Simulation summary

compound  symmetry  case  theory  remark  result  measured
Co-Cu compound Co3Cu  P4/mmm  -  DFT-r2SCAN  without LO-TO splitting  highest-frequency Γ mode without LO–TO splitting 281 cm^-1  -
silver lanthanum fluoride AgLaF4  P4/mmm  -  DFT-r2SCAN  doubtful  directionally averaged hole effective mass (harmonic mean) 7.111 m_e  -
strontium calcium oxide SrCaO2  P4/mmm  P = 8 GPa  DFT-PBEsol  -  calculated band gap 3.08 eV  -
Mg-Pt-Cu compound Mg4PtCu  I422  -  DFT-HSE06  doubtful  DOS within ~0.2 eV of EF 0.394 states/eV per atom  -
hexagonal boron nitride  -  -  HSE06+BSE  -  binding energy Eb of the lowest-energy direct exciton 0.803 eV; lowest bright exciton energy 5.226 eV; RI at 589 nm (incl. excitons) 2.176  exciton binding energy 130 meV (hexagonal), refractive index 1.952 (3-coordinated, at 589 nm, mean over crystal directions)
Ga3GeCN3  Pm  P = 4.5 GPa  DFT-r2SCAN  -  cell volume per atom 11.3 Å³ per atom  -
Cr2La2O3S2  I4/mmm  -  DFT-HSE06  not the ground state  cell volume per atom 16.7 Å³ per atom  -
Zr3S3Se2Te  P3m1  -2.4% equibiaxial strain in (0001), other strain components zero  BEEF-vdW  -  calculated band gap 0.00 eV  -